First-principles data

Formula & Space group & Case & Theory & Remark & PAW-sphere p spin population of the atom [electrons] \\
\hline
wurtzite GaN & #186 & point defect N$_{\mathrm{Ga}}$, charge -2, spin 1, about C1 symmetry, nucleus: N with 1 N at 1.27 Å and 1 Ga at 1.91 Å, part of the defect and with the most spin & HSE06 & the state is in doubt; the ground state is unsure & 0.718 \\
m-HfO$_2$ & - & Sn$_{\mathrm{Hf}}$-N$_{\mathrm{i}}$ complex, charge +2, spin 1/2, about C1 symmetry, nucleus: O with 4 Hf at 2.08 to 2.25 Å, 2.41 Å from the atom with the most spin & HSE06 & - & 0.015 \\
monoclinic ZrO$_2$ & #14 & point defect Ru$_{\mathrm{Zr}}$, charge +1, spin 3/2, about C1 symmetry, nucleus: O with 1 Ru at 1.91 Å and 2 Zr at 2.26 to 2.27 Å, 1.91 Å from the atom with the most spin & HSE06 & - & 0.166 \\
HfZrO4 & Pc & C on O's site next to Sr on Hf's site, polar orthorhombic phase, Hf and Zr in alternate (001) planes, charge -1, spin 1/2, on the O site with 2 Hf and 1 Zr at a mean 2.11 Å, about C1 symmetry, nucleus: O with 2 Zr at 2.05 to 2.18 Å and 1 Hf at 2.12 Å, 2.83 Å from the atom with the most spin & HSE06 & - & 0.017 \\